Simulation summary

DD-RSH-CAM run on tellurantimony (diantimony tritelluride), fluorine interstitial finished: shortest F–Sb bond length, q = -1 = 1.99 Å